DFT results

methylated amorphous SiO2 with 2.8 Si-CH3/nm² and 1.4 OH/nm² (model of SiOCH), Si(NCO)4 adsorbed, A = 1.45 nm², P = 10 Pa by transition-state theory on rev-vdW-DF2//r²SCAN+rVV10 (remark: not checked against measurements; one patch of a glass that a learned potential made; the slab may have a lower form) => log10 of the equilibrium fractional coverage by the intact molecule, ignoring reactions (250 °C) -9.5
bare Co(0001), reaction Hf(OiPr)4 → C12H27HfO4* + H* (by C-H scission; Hf(OiPr)4 = tetraisopropoxohafnium), 1.47 nm² cell by optB88-vdW//r²SCAN+rVV10 (remark: not checked against measurements) => reaction energy (from the separated reactants to the adsorbed products) -1.80 eV